DFT results

At the a search for hops corrected in HSE06 (with a learned potential, which alone relaxed some or all structures) level, TiSnO4 in Cmmm (remark: here with no correction for the supercell's size) shows an activation energy for oxygen migration by the vacancy mechanism along the most favourable path, calculated with HSE06 of 1.67 eV.
According to HSE06 (on a learned potential's structures, which DFT didn't relax again where its forces were small, with any size correction from that potential's own relaxations, and in HSE06's lattice), ferroelectric perovskite cadmium titanate in Pna2_1 (remark: here with no correction for the supercell's size) has an activation energy for oxygen migration by the vacancy mechanism along the most favourable path, calculated with HSE06 of 0.35 eV.
At the HSE06 (on a learned potential's structures, which DFT didn't relax again where its forces were small, with any size correction from that potential's own relaxations, and in HSE06's lattice) level, bismuth oxysulfide (Bi2O2S) in Pnnm shows an activation energy for oxygen migration by the vacancy mechanism along the most favourable path, calculated with HSE06 of 0.42 eV.
At the a search for hops corrected in HSE06 (with a learned potential, which alone relaxed some or all structures) level, rhombohedral lead metaniobate in R3m (remark: here with no correction for the supercell's size) shows an activation energy for oxygen migration by the vacancy mechanism along the most favourable path, calculated with HSE06 of 1.38 eV.